DFT results

* α-Al2O3 [R-3c], C on O's site, charge -2, atom: Al with 3 O at 1.79 to 1.85 Å and 1 C at 1.98 Å, part of the defect: r²SCAN net Bader charge on Al in the ground state 2.44 e, change in Al Bader charge relative to the perfect crystal -0.07 e
* tetragonal (P42/nmc) Hf0.5Zr0.5O2 with Ca on 3.12% of the cation sites and compensating vacancies on 1.56% of the O sites, clamped to the polar phase's (111) plane at +2% biaxial strain, in its own lowest orientation, one quasi-random Zr16Hf15CaO63 cell: HSE06 on r²SCAN+rVV10 geometries (remark: the same calculation in r2SCAN+rVV10 missed its lab check; the tetragonal cell is distorted, and is tetragonal only on average) ΔE vs. polar Pca21 film 16.3 meV per formula unit
* Hf0.5Zr0.5O2:Al (Pca2₁, 12.5% cation-site substitution, 3.12% of O sites vacant for charge balance), stress-free, one quasi-random Hf14Zr14Al4O62 cell: r²SCAN+rVV10 (remark: the polar phase is strongly distorted; a more distorted form of the stress-free polar phase is lower) cell volume normalized per cation site 32.87 Å^3, average polar anion displacement relative to the fluorite structure 0.194 angstrom
* amorphous InGaZnO4 cooled from the melt at 270 K/ps, O atom (of a hydroxyl; neighbours Ga at 1.87 Å (which has 4 O), In at 2.14 Å (6 O); H at 1.022 Å; 1.02 Å from the defect) at interstitial H (charge +1; as a hydroxyl; nearest metals Ga at 2.3 Å, Zn at 2.5 Å, Zn at 2.7 Å, In at 2.8 Å and In at 3.5 Å): LAK with a full core hole on r²SCAN geometries (remark: such values missed their lab check; a learned potential made the glass; includes a lasting rearrangement of the glass) ΔE_onset (O K-edge XAS, relative to the same atom without the defect) 1.62 eV, E_centroid(with defect) − E_centroid(without defect) for the same atom's O K-edge absorption 1.23 eV
* titanium-doped HfO2, monoclinic P21/c polymorph, 6.25% cation-site doping, clamped to the polar phase's (001) plane at +3% biaxial strain, in its own lowest orientation, one quasi-random Hf30Ti2O64 cell: r²SCAN+rVV10 density 9.729 g/cm³, effective IR-active phonon frequency 331 cm-1
* the gas-phase dissociation MnI(CO)5 → MnI(CO)4 + CO: ωB97M-V//ωB97X-D3(BJ) (remark: not checked against measurements) BDE at 0 K 1.22 eV
* Ti(HCl)(NH)Cl2 adsorbed on the N/Ti-terminated TiN(100) surface: rev-vdW-DF2 (remark: some starts fell apart, so it may be short-lived) smallest bond length between Ti of the adsorbate and N of the surface 1.97 angstrom, nearest-neighbour distance from adsorbate Ti to surface Ti 2.78 angstrom, smallest bond length between Cl of the adsorbate and Ti of the surface 2.60 angstrom, smallest bond length between N of the adsorbate and Ti of the surface 2.05 angstrom, longest intra-adsorbate Ti-Cl bond length 2.83 angstrom, Cl–H bond length in the adsorbate 1.39 angstrom
* charge-compensated Ca-doped tetragonal ZrO2 (P42/nmc) with Ca on 3.12% of cation sites and vacancies on 1.56% of O sites, clamped to the polar phase's (111) plane at -2% biaxial strain, in its own lowest orientation, one quasi-random Zr31CaO63 cell: r²SCAN (remark: not checked against measurements; the tetragonal cell is distorted, and is tetragonal only on average) shortest pseudocubic lattice parameter 5.165 angstrom, intermediate pseudocubic lattice constant 5.169 angstrom, max(a_pc, b_pc, c_pc) 5.276 angstrom